Calculated properties

Crystal, Space group, System, Method, Remark, Result
zinc-blende Si0.5Ge0.5, -, "(110) face, 11.9 Å layer with hydrogen surface passivation", PET-OMat-S (machine-learned potential), -, γ (relative to bulk and molecular H2) 0.159 J m⁻²
hexagonal La2O3, P-3m1, "(10-11) surface, 11.8 Å film", r2SCAN, -, IP 2.14 eV
NiCoSi4, P4/mmm, "(101) face, slab thickness = 6.2 Å", PBE, "doubtful: the k-mesh, or the interpolation on it, may be too coarse", D(E) averaged from about 0.2 eV below to about 0.2 eV above EF 0.231 states/eV per atom
MnNa2Cl4, Pbam, "(010) face, slab thickness = 12.0 Å", PBE, -, electron affinity 3.56 eV